First-principles data

crystal	case	functional	remark	passivation reaction energy relative to O2 molecules, with the Fermi level at GaAs midgap (negative if exothermic) [eV]	passivation reaction energy (negative if exothermic) from H2O, releasing H2 (Fermi level at mid-gap of GaAs) [eV]
As vacancy with added O near the interface of Al2O3 on GaAs(001) terminated by Ga	d = 1.7 Å into GaAs, measured from interface 1 (Al2O3 on the upper, cation-terminated (001) face of GaAs)	HSE06	one site in one model; the defect moves or rebonds away from this site; includes a wider rearrangement of the stack; a lower state of another sort isn't counted; not checked against measurements	-3.07	-0.46